Simulation summary

1. Au2InAlTe4 [No. 82]: hybrid DFT (HSE06) (remark: doubtful: it includes the strain energy of another functional's geometry) formation enthalpy -0.37 eV/atom
2. Cs5AgBr4 [No. 139]: r2SCAN-L atomic volume 49.0 Å3/atom
3. Zr6ScGa2N3 [No. 12]: DFT-PBEsol wavenumber of the lowest-lying optical phonon at the Brillouin zone centre (negative if imaginary) 57.09 cm⁻¹
4. Tl2Ga2S3Se [Cm]: rVV10 wavenumber of the lowest-lying optical phonon at the Brillouin zone centre (negative if imaginary) 31.82 cm⁻¹
5. MgZnSe2 [No. 115]: DFT (r2SCAN) atomic volume 24.4 Å3/atom
6. MoWO4Cl4 [No. 6]: hybrid DFT (HSE06) (remark: doubtful: it includes the strain energy of another functional's geometry) energy relative to the composition-weighted average of WO2Cl2 and MoO2Cl2 in their Pmc21 forms 2.903 meV per atom
7. TiRuCN [No. 25]: MACE-MPA-0 (machine-learned potential) atomic volume 9.7 Å3/atom
8. CaTi2Pt2 [No. 139], keeping the CaZr2Pt2 lattice: HSEsol wavenumber of the lowest-lying optical phonon at the Brillouin zone centre (negative if imaginary) 93.89 cm⁻¹